[r2SCAN] Sc2Zn3Ga4 [Cmce]: resistivity times mean free path along worst axis = 23.1 ×10⁻¹⁶ Ω m²
[r2SCAN] tetragonal HfNNb [P4/nmm, No. 129]: states at Fermi level with spin-orbit coupling = 0.48 per eV per atom, cohesive energy with spin-orbit coupling = 6.95 eV/atom
[r2SCAN] cubic Ca12GaNi6 [Im-3, No. 204]: states at the Fermi level per eV per atom of its element (Ca 3d) = 0.31, states at the Fermi level per eV per atom of its element (Ni 3d) = 0.28, states at the Fermi level per eV per atom of its element (Ga 4s) = 0.012, states at the Fermi level per eV per atom of its element (Ga 4p) = 1.07
[r2SCAN+rVV10] tetragonal Bi4I2Ru [I4/m, No. 87]: shear modulus = 8.7 GPa, Young's modulus = 22.5 GPa, Poisson ratio = 0.30, density = 8.25 g/cm³, hydrostatic bulk modulus = 17.4 GPa, universal anisotropy index = 7.3
[r2SCAN shifted to the HSE06 gap] monoclinic Ca4CeN4 [C2/m, No. 12]: calculated onset above band gap = 0.39 eV, onset of direct absorption at 10 per μm = 1.87 eV, direct absorption at 589 nm = 16 per μm, efficiency of an ideal solar cell 0.5 μm thick by direct absorption = 24.0 %
[r2SCAN] cubic Laves phase HoPt2: nearest neighbours (Pt–Pt) = 2.69 Å, nearest neighbours (Ho–Pt) = 3.16 Å
[HSE06] monoclinic CaSn5Te6 [C2/m, No. 12]: calculated band gap = 0.64 eV
[HSE06] monoclinic CdFO2Sb [P2_1/m, No. 11]: calculated band gap = 3.25 eV
[r2SCAN+U] trigonal Ba3Bi2FeO9 [P-3m1, No. 164]: states at the Fermi level per eV per atom of its element (Ba 5d) = 0.001, states at the Fermi level per eV per atom of its element (Bi 6s) = 0.14, states at the Fermi level per eV per atom of its element (Bi 6p) = 0.020, states at the Fermi level per eV per atom of its element (Fe 3d) = 0.12, states at the Fermi level per eV per atom of its element (O 2p) = 0.070
[r2SCAN] tetragonal Ca2Cu4Ge3Sn [P-4m2, No. 115]: mean Bader basin volume (Ca) = 13.9 Å³, mean Bader basin volume (Cu) = 16.4 Å³, mean Bader basin volume (Sn) = 23.1 Å³, mean Bader basin volume (Ge) = 21.7 Å³
[r2SCAN] monoclinic BaPt2Sn2 [C2/m, No. 12]: absorption of a small sphere in water (400 to 700 nm) = 23 μm²/μm³, absorption of a small sphere in water (700 to 1350 nm) = 6.5 μm²/μm³
[r2SCAN] tetragonal Ba2Cu3NdO6 [P4/mmm, No. 123]: hydrostatic bulk modulus = 96.3 GPa
[r2SCAN] tetragonal InLa2Pd4Si3 [P-4m2, No. 115]: states at the Fermi level per eV per atom of its element (La 5d) = 0.81, states at the Fermi level per eV per atom of its element (La 4f) = 0.079, states at the Fermi level per eV per atom of its element (Pd 4d) = 0.28, states at the Fermi level per eV per atom of its element (In 5s) = 0.042, states at the Fermi level per eV per atom of its element (In 5p) = 0.50, states at the Fermi level per eV per atom of its element (Si 3p) = 0.52
[r2SCAN+rVV10] BaSeS [Cccm]: shear modulus = 21.0 GPa, Young's modulus = 54.5 GPa, Poisson ratio = 0.30, density = 4.50 g/cm³, hydrostatic bulk modulus = 44.6 GPa, universal anisotropy index = 1.1
[r2SCAN] tetragonal InSrZn3 [I4mm, No. 107]: nearest neighbours (Zn–Zn) = 2.55 Å, nearest neighbours (Zn–In) = 2.72 Å, nearest neighbours (Sr–Zn) = 3.42 Å
[r2SCAN] La2RhGa [P21/m]: interband ε2 (0.5 eV) = 99, interband ε2 (0.75 eV) = 62, interband ε2 (1 eV) = 45, interband ε2 (1.25 eV) = 32, interband ε2 (1.5 eV) = 23, interband ε2 (2 eV) = 14
[r2SCAN] cubic IrLi2Mg [P-43m, No. 215]: reflectance (450 nm) = 61 %, reflectance (550 nm) = 64 %, reflectance (633 nm) = 68 %, reflectance (650 nm) = 68 %
[r2SCAN+rVV10] EuHgBr2 [R-3m]: volume = 37.2 Å³/atom
[r2SCAN] orthorhombic Na2O4Rb2Si [Pbca, No. 61]: mean Bader charge (Rb) = 0.82 e, mean Bader charge (Na) = 0.87 e, mean Bader charge (Si) = 3.27 e, mean Bader charge (O) = -1.66 e
[HSE06] orthorhombic AlCdF6Rb [Imma, No. 74]: calculated band gap = 6.75 eV
[r2SCAN] Mn2AuGa [P4/mmm]: electrons per atom (filled shells, Ga 4p) = 2.8, band centre from the Fermi level (filled shells, Ga 4p) = -3.64 eV
[r2SCAN] tetragonal Al2Nb2Ti [P4/mbm, No. 127]: mean interband ε2 from 800 to 2500 nm = 25
[r2SCAN] monoclinic AlCu7Se8 [C2, No. 5]: volume = 20.5 Å³/atom
[r2SCAN+U] cubic EuMn7O12 [Im-3, No. 204]: interband ε2 (3 eV) = 1.6, interband ε2 (5 eV) = 5.0
[r2SCAN] hexagonal AlN2Y3 [P6_3/mmc, No. 194]: interband ε2 (0.5 eV) = 14, interband ε2 (0.75 eV) = 12, interband ε2 (1 eV) = 19, interband ε2 (1.25 eV) = 13, interband ε2 (1.5 eV) = 14, interband ε2 (2 eV) = 9.3
[r2SCAN] cubic NaO12Ra4Sb3 [Im-3m, No. 229]: electron density of states mass = 0.34 m_e, effective density of conduction states at 300 K = 5.1e+18 per cm³, distance to the next conduction band = 3.62 eV, hole mass = 2.9 m_e, hole density of states mass = 10 m_e, effective density of valence states at 300 K = 8.5e+20 per cm³
[r2SCAN] cubic Co8MnS8 [Fm-3m, No. 225]: absorption of a small sphere in water (400 to 700 nm) = 23 μm²/μm³, absorption of a small sphere in water (700 to 1350 nm) = 5.6 μm²/μm³
[r2SCAN] orthorhombic Ga5LaRu2 [Immm, No. 71]: colour CIELAB (L*) = 77, colour CIELAB (a*) = 1, colour CIELAB (b*) = 9, colour CIELAB (C*) = 9
[r2SCAN] orthorhombic CoScSi2 [Pnma, No. 62]: field gradient Vzz (Sc) = -1.89 ×10²¹ V/m², field gradient's asymmetry (Sc) = 0.43, quadrupole coupling size (Sc) = 10.1 MHz, highest NQR line (Sc) = 2.12 MHz, field gradient Vzz (Co) = -2.43 ×10²¹ V/m², field gradient's asymmetry (Co) = 0.56
[r2SCAN] monoclinic Cu2S3Ti [Cc, No. 9]: formation energy = -0.89 eV/atom
[r2SCAN] trigonal AlO3Sn [P-31m, No. 162]: bulk modulus = 117 GPa
[r2SCAN] orthorhombic Co2NbTa3 [Fmm2, No. 42]: interband ε2 (0.5 eV) = 98, interband ε2 (0.75 eV) = 65, interband ε2 (1 eV) = 50, interband ε2 (1.25 eV) = 44, interband ε2 (1.5 eV) = 43, interband ε2 (2 eV) = 28